Calculated properties

When an orthorhombic Pd4BH3(111) slab (space group Pbam) is calculated with r²SCAN, the specific surface energy is 0.71 J/m^2. When an orthorhombic HfSn2S4(110) slab (space group Pbam) is calculated with r²SCAN+rVV10, the specific surface energy is 0.18 J/m^2. When the (211) surface of Mn3Ta2O8 (space group I41/a) is calculated with r²SCAN+U (remark: perhaps lowered by a distortion), the specific surface energy is 0.96 J/m^2. We ran r²SCAN on a trigonal Mn3Co2Ni(11-20) slab (space group P-3m1) and found that its specific surface energy is 2.33 J/m^2. When a cubic CsTlBr3(100) slab (space group Fm-3m) is calculated with r²SCAN+rVV10, the specific surface energy is 0.20 J/m^2. We ran r²SCAN+rVV10 on the (10-14) surface of CaSn(OH)2S2 (space group P-3m1) and found that its specific surface energy is 0.45 J/m^2. When a cubic Sc8Co7Rh(211) slab (space group Pm-3m) is calculated with r²SCAN, the specific surface energy is 2.13 J/m^2. We ran PBEsol on the (110) surface of Ga2OF4 (space group Cc) and found that its specific surface energy is 0.56 J/m^2. We ran r²SCAN on the (10-10) surface of Cs5SiAs3 (space group P-62m) (remark: perhaps lowered by a distortion) and found that its specific surface energy is 0.13 J/m^2. When a hexagonal PdPb(10-10) slab (space group P63/mmc) is calculated with r²SCAN, the specific surface energy is 0.75 J/m^2. We ran r²SCAN on a monoclinic Cs3Ag(100) slab (space group P21/m) and found that its specific surface energy is 0.06 J/m^2. When a rhombohedral Ca2MgPd3(01-12) slab (space group R-3m) is calculated with r²SCAN, the specific surface energy is 0.96 J/m^2. We ran r²SCAN on a cubic ZnBe3Te4(110) slab (space group P-43m) and found that its specific surface energy is 0.39 J/m^2. We ran r²SCAN+rVV10 on the (11-1) surface of SOF2 (space group Cm) (remark: perhaps lowered by a distortion) and found that its specific surface energy is 0.17 J/m^2. When a monoclinic CuAgP4(010) slab (space group Pc) is calculated with r²SCAN, the specific surface energy is 0.95 J/m^2. When an orthorhombic Rb2Au3(001) slab (space group Immm) is calculated with r²SCAN, the specific surface energy is 0.22 J/m^2. We ran r²SCAN+rVV10 on a tetragonal Pb12Bi2Se15(001) slab (space group I4/m) and found that its specific surface energy is 0.39 J/m^2. We ran r²SCAN+rVV10 on a monoclinic GeSiH3(201) slab (space group C2/m) and found that its specific surface energy is 0.12 J/m^2. When a rhombohedral V2Mo6MnFe(11-23) slab (space group R3m) is calculated with r²SCAN, the specific surface energy is 2.93 J/m^2. When a monoclinic Pb2GeTa4O13(010) slab (space group P21) is calculated with r²SCAN (remark: may be polar), the specific surface energy is 1.11 J/m^2. We ran r²SCAN+D4 on the (10-17) surface of GeBr2 (space group R-3m) (remark: perhaps lowered by a distortion) and found that its specific surface energy is 0.07 J/m^2. We ran r²SCAN on the (0001) surface of Mn3Sn2S2 (space group R-3m) and found that its specific surface energy is 0.47 J/m^2. When the (101) surface of FeCoNi2 (space group P4/mmm) is calculated with r²SCAN, the specific surface energy is 2.41 J/m^2. When a tetragonal KCo2P2(001) slab (space group I4/mmm) (treated as non-magnetic) is calculated with r²SCAN, the specific surface energy is 0.44 J/m^2.